DFT results

- clean (111) surface of copper, reaction Ru(EtCp)(dmpd) → Ru(EtCp)* + dmpd* (Ru(EtCp)(dmpd) = (2,4-dimethylpentadienyl)(ethylcyclopentadienyl)ruthenium), 0.88 nm² cell, gas at 10 Pa: transition-state theory on optB88-vdW//r²SCAN+rVV10 (remark: r2SCAN+rVV10 missed its lab check on sticking probabilities; a higher saddle may lie on the way; a structure isn't fully relaxed; crowded by its periodic images; the saddle covers only part of the step; with estimated vibrations) base-10 logarithm of the unimolecular rate constant from the adsorbed state in s⁻¹ at 250 °C -1.1
- an isolated pair of neutral Ag and Hf atoms, lowest electronic state found, relative to the separate atoms: scalar-relativistic r²SCAN (remark: not checked against measurements; lacks spin-orbit coupling, which matters here) pair interaction energy at an interatomic distance of 1.8 Å 5.690 eV, pair interaction energy at an interatomic distance of 2 Å 1.445 eV, pair interaction energy at an interatomic distance of 2.2 Å -0.446 eV, pair interaction energy at an interatomic distance of 2.4 Å -1.261 eV
- interstitial O in amorphous In-Ga oxide (In:Ga = 1:1), at a site where it rests at charge 0 as a peroxide ion, with O bonded to Ga at 1.92 Å, In at 2.27 Å, and O bonded to Ga at 1.91 Å, Ga at 2.05 Å: HSE06 (remark: a learned potential made the glass; not checked against measurements, and a related check on crystals missed; one site in one model) trap level Et − Ev (2−/0) 1.98 eV
- WSi2, step running along the [1-10] direction on the (110) facet, C11b structure, unreconstructed, one layer high, from the vicinal (1 1 -1) surface with terraces 7.8 Å wide, lowest-energy edge termination in PBEsol at midway chemical potentials, whose least coordinated atom is Si with 5 neighbours, with 1 more Si atom per period than the crystal and its terraces would have: RPBE on rescaled PBEsol geometries (remark: such dipoles came out smaller than the few measured ones) step dipole per period along the edge (positive values lower the work function) -0.108 D